DFT results

tetragonal LiBO2 [P4_12_12, No. 92] by r2SCAN => optical dielectric constant calculated with r2SCAN 2.79
orthorhombic YPS [Pnma, No. 62] by r²SCAN+rVV10 => D_calc 4.25 g/cc, E_hull (compound itself excluded from the hull) -61 meV per atom, cohesive energy 5.50 eV/atom
CeAu4In2 [I4/mmm] by PBE => max. atomic moment 0.91 μ_B, Js 0.00 T, abs((N_↑ − N_↓)/(N_↑ + N_↓)) at EF 0.0 %, energy advantage of parallel spin alignment over the best alternative arrangement -2 meV per magnetic atom
K3FeO2 [P42/mnm] by r2SCAN => calculated minimum direct energy gap 1.94 eV
HfFeH8 [I-4m2] by PBE => mean atomic volume 6 Å³/atom
cubic Mo2N [Fd-3m, No. 227] by r2SCAN => magnetization M 0.0 μB/atom
orthorhombic Li2ZnSiSe4 [Pmn2_1, No. 31] by HSEsol => magnetization M 0.0 μB/atom
CrVP2S6 [C2] by r²SCAN+rVV10 (remark: the magnetic order is undecided) => magnetization M 0.0 μB/atom
Y2Al3Si2 [C2/m] by r2SCAN => ΔEf -0.6 eV/atom
orthorhombic KGaF4 [Cmc2_1, No. 36] by r2SCAN => ΔEf -3.0 eV/atom
monoclinic BiHgS2Cl [P2_1/m, No. 11] by vdW-DF3-opt2 => D_calc 6.56 g/cc
K3Ag3Bi2 [R-3m], start: HSE06 by G0W0 from HSE06 => min. Eg^dir (G0W0, HSE06 start) 1.71 eV, minimum direct gap minus fundamental gap (G0W0 on HSE06) 0.00 eV
cubic Ti6IrCu [Pm-3, No. 200] by r2SCAN => magnetization M 0.0 μB/atom
NiVSe2 [P2/c] by r2SCAN => ΔEf -0.7 eV/atom
CuAl2-type Zr2Ni by r2SCAN => D_calc 7.29 g/cc, E_hull (compound itself excluded from the hull) -1 meV per atom, cohesive energy 5.65 eV/atom, DOS at EF 0.94 per eV per atom; vs observed: density 7.234 g/cm³ (single crystal, 293 K)
cubic KTl2CrF6 [Fm-3m, No. 225] by r2SCAN => magnetization M 0.3 μB/atom
tetragonal CrO [P4_2/mmc, No. 131] by r²SCAN+U => E_hull (compound itself excluded from the hull) 79 meV per atom
orthorhombic TmScTeS2 [Pmmn, No. 59] by r2SCAN => ΔEf -2.0 eV/atom
rhombohedral Ni3PbBiS2 [R-3m, No. 166] by r2SCAN => mean atomic volume 18 Å³/atom
monoclinic Co2Ni [C2/c, No. 15] by r2SCAN => magnetization M 1.5 μB/atom
tetragonal Cs5S2Cl [I4/mcm, No. 140] by r²SCAN+rVV10 => calculated energy band gap 2.7 eV
orthorhombic BaMnOS [Cmcm, No. 63] by r²SCAN+rVV10 => D_calc 5.03 g/cc, cohesive energy 5.12 eV/atom
rhombohedral CoZrF6 [R-3], double counting: following, kelvin: 1200 by PBEsol+DMFT at 1200 K, paramagnetic => Eg (DMFT, paramagnetic) 4.3 eV, largest screened local moment along one axis from paramagnetic DMFT 2.9 μ_B, maximum instantaneous local moment along a single axis (DMFT) 2.95 μ_B
orthorhombic W3ReB4 [Pmm2, No. 25] by r2SCAN => D_calc 15.80 g/cc, E_hull (compound itself excluded from the hull) 87 meV per atom, cohesive energy 7.31 eV/atom, DOS at EF 0.39 per eV per atom